Computed values

| Crystal | Space group | System | Theory | Remark | Result |
|---|---|---|---|---|---|
| RhAuCuZn intermetallic | F-43m | (110) surface, 4.3 Å thick | r2SCAN | - | average nearest-neighbor distance 2.568 Å; extent of the slab's atomic coordinates along the surface normal 2.425 Å; shortest nearest-neighbor distance 2.514 Å |
| diindium sulfide(10-10) | P31m | 11.4 Å thick | LDA | - | electron affinity (EA) 4.30 eV |
| α-AgVO3 | C2/c | - | r2SCAN | - | shortest nearest-neighbor distance 1.662 Å |
| titanium orthosilicate(100) | P-42_1m | 4.4 Å thick | r²SCAN+D3(BJ)-ATM | - | computed electronic band gap 3.65 eV |
| Mo3IrPt2 | P2/m | - | r2SCAN | - | atomic volume 15.0 Å³/atom |
| NaCl-type radium oxide(110) | - | 16.0 Å thick | HSE06 | - | ionization potential (IP) 3.10 eV |
| Hg5S2Te3(100) | I-4m2 | 8.9 Å thick | rMS-RPBEl | doubtful: the cells may differ in a second way, such as a distortion that only some of them made, so their differences needn't come from the stated change | electron affinity (EA) 4.41 eV |
| SnSi3C2Ge2 | P3m1 | neutral Ge-on-Si antisite defect (site 1 of 6), 48-atom supercell | HSE06 | - | electronic density of states near the Fermi level (within about 0.4 eV) 0.067 states/eV per atom |
| Sr2Au4ZnAl3 | P-4m2 | Ag substituting for Au (site 2 of 3), 12.5% Ag | HSE06 | - | electronic density of states near the Fermi level (within about 0.4 eV) 0.439 states/eV per atom |
| Mg4YCu | Cmmm | Pb substituting for Mg (site 2 of 6), 1 in 32 | LDA | doubtful: it includes the strain energy of another functional's geometry | ΔE_sub -0.80 eV |
| SrS3 | Aea2 | (010) surface, 8.1 Å film | v2-sregTM | - | ionization potential (IP) 5.13 eV |
| NiSeO4 | Cmcm | Te substituting for Se, 1 in 6 | r2SCAN | - | cell spin magnetic moment 12 μ_B; maximum atom-resolved spin moment 1.703 μ_B |
| WC-type NbN | P-6m2 | As substituting for Nb, 1 in 18 | r²SCAN+SOC | - | electronic density of states near the Fermi level (within about 0.4 eV) 0.119 states/eV per atom |
| molybdenum gallium carbide Mo2GaC | R3m | C-site Si, 1/7 substitution | LDA | - | electronic density of states near the Fermi level (within about 0.4 eV) 0.561 states/eV per atom |
| CdSnWO6 | P42nm | (100) surface, 7.3 Å film | HSE06 | - | ionization potential (IP) 8.53 eV |
| B2 TiRu | - | Ti-site Cd, 1/16 substitution | rev-vdW-DF2 | doubtful: it includes the strain energy of another functional's geometry | ΔE_sub 2.25 eV |
| SnGeSiO6 | P312 | - | HSE06 | - | cell length a 4.753 Å; lattice parameter c 4.397 Å; density ρ 6.088 g cm⁻³; average nearest-neighbor distance 1.824 Å; shortest nearest-neighbor distance 1.781 Å |
| K3NiO2 | P42/mnm | (100) surface, 12.0 Å film | PBEsol+DMFT | - | computed electronic band gap 1.74 eV |
| scandium titanium nitride Sc5Ti3N8 | R-3m | Sc-site In (site 1 of 3), 10% In doping | r²SCAN+SOC | - | electronic density of states near the Fermi level (within about 0.4 eV) 0.261 states/eV per atom |
| BaSrGeO4 | P2_1/m | - | vdW-DF-cx | doubtful: it includes the strain energy of another functional's geometry | ΔE_f -2.74 eV/atom |
| Sc2Pd2Ag intermetallic | P4/mbm | neutral Sc-on-Ag antisite defect, 30-atom supercell | r2SCAN | - | mean outward displacement of first-shell atoms from the defect site 0.043 Å; largest atomic shift in the host crystal 0.241 Å |
| YbCu2 intermetallic | P6_3/mmc | Cu-site Pd (site 1 of 2), 1/24 substitution | r2SCAN | doubtful: the average over energy may be far from the value at the Fermi level itself, and can even change the other way | electronic density of states near the Fermi level (within about 0.4 eV) 2.756 states/eV per atom |
| Sr2Ir3PtGa4 intermetallic | P-4m2 | neutral Pt-on-Ir antisite defect (4-fold site), pure-element reservoirs, 30-atom supercell | HSE06 | doubtful: it includes the strain energy of another functional's geometry | formation enthalpy -0.69 eV |
| magnesium hafnium titanium oxide MgHfTiO5 | Cmc2_1 | - | r²SCAN-L | doubtful: it includes the strain energy of another functional's geometry | mixing energy relative to MgTi2O5 and MgHf2O5 in the Cmcm structure 11.22 meV/atom |
| CdGa2SnO6 | C2/c | In substituting for Sn, 1 in 4 | r2SCAN | - | computed largest eigenvalue gap in the neighborhood of the Fermi level 2.030 eV; computed energy gap between occupied and unoccupied states 0.000 eV |
| CoAg3Al3 intermetallic | R3m | (11-20) surface, 7.1 Å thick | PBEsol | - | total magnetic moment per atom 0.19 Bohr magnetons per atom |
| PtCu8 intermetallic | I4/mmm | neutral O interstitial, 27-atom supercell | r2SCAN | - | electronic density of states near the Fermi level (within about 0.4 eV) 0.299 states/eV per atom |
| CaAuAgIn intermetallic | F-43m | - | PET-OMAD-S (machine-learned potential) | - | polycrystalline longitudinal elastic wave velocity v_l 3.230 km s⁻¹; transverse wave speed c_T in a polycrystalline solid 1.504 km s⁻¹; Θ_D (elastic) 184.2 K |
| NbPd | - | (101) film, about 9 Å thick ({111} on the underlying cubic axes) | SCAN+rVV10 | - | work function φ 4.77 eV |
| Hf6MoAl intermetallic | I4/mmm | - | LDA | - | electronic density of states near the Fermi level (within about 0.2 eV) 0.828 states/eV per atom |
| LaIrGe2 | - | (001) film, about 9 Å thick, with Cu for the outermost Ir | BEEF-vdW | - | electronic density of states near the Fermi level (within about 0.2 eV) 0.547 states/eV per atom |
| Mg2Cd4S3Se3 | P3m1 | - | B1WC | - | computed largest eigenvalue gap in the neighborhood of the Fermi level 2.004 eV; computed energy gap between occupied and unoccupied states 2.004 eV |